Simulation summary

We ran GGA-PBEsol on YPd2Cu [Fmmm] and found that its DOS within ~0.4 eV of E_F is 0.306 states/eV per atom. We ran revTPSS on NiSn2 [No. 140] and found that its DOS within ~0.4 eV of E_F is 0.456 states/eV per atom. We ran LDA on CaTiIr2Ge [No. 119] and found that its DOS within ~0.4 eV of E_F is 0.700 states/eV per atom. We ran HSEsol on the (100) surface of Hf2Zr3Rh3 [No. 71] (t_film = 5.1 Å) and found that its calculated bandgap energy is 0.00 eV. We ran PET-OMat-S (machine-learned potential) on the Ga_Al⁰ defect (site 1 of 7) in GaAl7N4P4 [No. 8] (supercell size: 48 atoms, reference: pure elements) and found that its energy of formation is 1.48 eV. We ran rev-vdW-DF2 on the (11-20) surface of Pd2InGa [P63/mmc] (8.3 Å film) (remark: doubtful: it includes the strain energy of another functional's geometry) and found that its surface energy σ is 1.31 J m-2. When Ge4Ga4Bi4SeS3 [P3m1] is calculated with HSE06+D3, the average volume per atom is 27.7 Å^3/atom. When the (010) surface of LiC2HO2 [No. 2] (t_film = 14.1 Å) is calculated with HSE06@PBE, the ionization energy is 7.25 eV.